{"compound": "a Si dangling bond (backed by three C) with added H near the interface of Al2O3 on 4H-SiC(0001)", "system": "0.9 Å into the 4H-SiC from interface 1, the Si face, (0001), of 4H-SiC against Al2O3", "method": "DFT (r2SCAN)", "remark": "one site in one model; a lower structure may be missing; the same calculation in HSE06 missed its lab check", "binding energy (positive if bound) relative to interstitial H 4.8 Å into the 4H-SiC (Fermi level at the VBM of 4H-SiC) [eV]": 1.48, "binding energy (positive if bound) relative to interstitial H 4.8 Å into the 4H-SiC (Fermi level at mid-gap of 4H-SiC) [eV]": 3.91, "binding energy (positive if bound) relative to interstitial H 4.8 Å into the 4H-SiC (Fermi level at the CBM of 4H-SiC) [eV]": 2.25}